* galena (PbS) (Fm-3m), +1.2% uniaxial strain along [111]: DFT (PBEsol) strain energy per atom 0.604 meV atom⁻¹, longitudinal stress in uniaxial tension (+) or compression (−) 0.652 GPa
* InGaPAs (#25), (001) plane strained biaxially by -1.5%: DFT (PBE) strain energy per atom 3.510 meV atom⁻¹, average in-plane stress (tensile positive) -1.481 GPa
* Ta-Nb-W-Mo compound TaNbW5Mo (#160), (0001) biaxial strain, ε∥ = +1.6%, ε⊥ = 0: DFT (PBEsol) strain energy per atom 15.39 meV atom⁻¹, average in-plane stress (tensile positive) 9.650 GPa
* high quartz (silicon(IV) oxide), +2% [0001] uniaxial strain: DFT (r2SCAN) strain energy per atom 1.787 meV atom⁻¹, longitudinal stress in uniaxial tension (+) or compression (−) 2.213 GPa
* Pb2ZrTiO6 (lead zirconate titanate 50/50) (#87), (001) plane strained biaxially by -1.6%: DFT (PBEsol) strain energy per atom 6.466 meV atom⁻¹, average in-plane stress (tensile positive) -4.774 GPa
* Ga3PAs2 (#8), -1% [010] uniaxial strain: DFT (PBE) strain energy per atom 0.818 meV atom⁻¹, longitudinal stress in uniaxial tension (+) or compression (−) -1.159 GPa
* TaReS2Te2 (#44), (010) plane strained biaxially by -1.5%: SevenNet-0 (machine-learned potential) (remark: doubtful: it relaxed to a cell whose proportions differ from the given one's by over 8%) strain energy per atom 1.572 meV atom⁻¹, average in-plane stress (tensile positive) -0.697 GPa
* indium aluminum nitride InAl2N3 (#186), shear strain of +1.12% between the [1-100] and [0001] directions: DFT (PBE) strain energy per atom 0.349 meV atom⁻¹, shearing stress 0.803 GPa
* Na2O (sodium monoxide) (#62), +3% [100] uniaxial strain: DFT-LDA (remark: doubtful: it includes the strain energy of another functional's geometry) strain energy per atom 9.639 meV atom⁻¹
* SnGeO4 (Cmmm), +1.2% uniaxial strain along [010]: DFT (r2SCAN) strain energy per atom 1.853 meV atom⁻¹, longitudinal stress in uniaxial tension (+) or compression (−) 5.039 GPa
* β-trisilicon tetranitride, +3% [11-20] uniaxial strain: GFN1-xTB (tight binding) strain energy per atom 7.397 meV atom⁻¹, longitudinal stress in uniaxial tension (+) or compression (−) 7.089 GPa
* HfNb2CN2 (P3m1), -1.5% biaxial strain in the (0001) plane: SevenNet-0 (machine-learned potential) strain energy per atom 5.236 meV atom⁻¹, average in-plane stress (tensile positive) -4.869 GPa